* cubic cadmium peroxide: DFT-HSE06 computed direct band gap 3.19 eV, bandgap calculated with spin–orbit coupling (SOC) 3.15 eV